Task: estimate the PBEsol result for Ag2ScInS4 in I-4.
Answer: minimum optical phonon frequency ω_min at the Γ point (imaginary modes negative) 31.10 cm⁻¹, direction-averaged optical dielectric constant 7.161, directionally averaged long-wavelength refractive index 2.676 and ne − no 0.011

Q: What does PET-OMat-S (machine-learned potential) give for TiGaAl2 in I4/mmm?
A: The volume is 15.9 A^3/atom.

Q: What does HSE06 give for TaNb2Si3C6 in P3m1 (on the lattice of TaTi2Si3C6)?
A: The calculated band gap is 0.00 eV.

Task: estimate the HSE06 result for Zn2As2O7 (zinc pyroarsenate) in C2/m (P = 15 GPa).
Answer: calculated band gap 4.74 eV

Task: estimate the vdW-DF2 result for TlAlSSe in Pm.
Answer: minimum optical phonon frequency ω_min at the Γ point (imaginary modes negative) 24.38 cm⁻¹

Task: estimate the optB88-vdW result for Y3SbAsSe in C2 (remark: doubtful: it includes the strain energy of another functional's geometry).
Answer: excess enthalpy over a mechanical mixture of Immm Y3Sb2Se and Immm Y3As2Se 15.71 meV/atom

Q: What does PBEsol give for MgAgZn2 in I4/mmm?
A: The ρ(300 K) is 6.8 μΩ cm.

Task: estimate the evGW0@PBEsol result for Ba2SrY4O9 in R3.
Answer: calculated band gap 5.06 eV